## W2S3Se, 2D slab
WC results
remark: doubtful
ionization energy: 5.69 eV

## MgHfTa2O8 (C2), +1% uniaxial strain along [001]
SevenNet-l3i5 (machine-learned potential) results
volume: 11.3 Å³/atom

## KScNb2O6 (I-42m)
MACE-MPA-0 (machine-learned potential) results
remark: without LO-TO splitting
highest zone-center phonon frequency: 642 cm-1

## InBSi (P63/mmc)
optB88-vdW results
density of states within about 0.2 eV of the Fermi level: 0.233 states/eV per atom

## SnSi9 (R3m), on the lattice of GeSi9
RPBE results
density of states within about 0.2 eV of the Fermi level: 0.066 states/eV per atom

## Tl2IBr (P4/mmm)
GGA-PBEsol results
hole mass (harmonic mean over directions): 0.285 m_e
shear modulus (Hill average): 7.31 GPa
Young's modulus (Hill average): 19.46 GPa
elastic constant C11: 29.45 GPa
elastic constant C12: 23.30 GPa

## Zr3NbN4 (Cmmm)
PET-OMAD-S (machine-learned potential) results
formation energy: -1.78 eV/atom

## NbMoS4 (P-3m1), under biaxial strain of -1.6% in the (0001) plane
LDA results
remark: doubtful: the average over energy may be far from the value at the Fermi level itself, and can even change the other way
density of states within about 0.4 eV of the Fermi level: 0.351 states/eV per atom

## Ruddlesden-Popper Sr2ZrO4, under biaxial strain of -1.5% in the (001) plane
BLYP results
calculated smallest direct gap: 3.464 eV

## Rh3Si2 (P-3m1), -1.5% biaxial strain in the (10-10) plane
GGA-PBEsol results
volume: 13.6 Å³/atom

## Al3As2Sb (Imm2), +2.4% strain along the [100] axis, no transverse cell relaxation
GGA-PBEsol results
lowest optical phonon at the zone centre (negative if imaginary): 74.08 cm⁻¹

## HfO2 (P42/nmc)
HSE06@PBE results
calculated band gap: 6.46 eV
observed: HfO2 (amorphous): band gap 5.7 eV (electron energy loss spectroscopy)

## GaAlPSb (P3m1)
LDA results
elastic constant C33: 147.3 GPa
elastic constant C44: 29.47 GPa

## MgCd2ZnS4 (P3m1)
GGA-PBEsol results
elastic constant C13: 44.71 GPa
elastic constant C33: 111.1 GPa
elastic constant C44: 16.13 GPa
Poisson's ratio (Hill average): 0.360
longitudinal speed of sound in a polycrystal: 4.705 km/s
transverse speed of sound in a polycrystal: 2.199 km/s

## HfNb3O8 (Immm), under biaxial strain of -1.6% in the (001) plane
r²SCAN results
longest distance from Nb to its first shell of neighbours: 2.141 Å
strain normal to the (001) plane: 0.662 %

## Cs4RhCuC4 (P-3m1)
PET-OMat-S (machine-learned potential) results
shear modulus (Hill average): 11.08 GPa
Young's modulus (Hill average): 29.59 GPa
elastic constant C11: 30.77 GPa
elastic constant C12: 20.30 GPa
elastic constant C13: 6.02 GPa
elastic constant C33: 198.6 GPa